r²SCAN+U gives Mn₂O₇Si₂ (#12) a hole effective mass along [010] of 3.3 m₀, a m_h at 8° to [100] of 4.1 m₀ and a hole effective mass m_h* at 8° from the (001) normal of 8.0 m₀. r²SCAN+rVV10 predicts that Cu₃NbSe₂Te₂ (#35) has an effective hole mass parallel to a of 0.38 m₀, a m_h* along c of 0.51 m₀ and a hole effective mass along [010] of 0.81 m₀.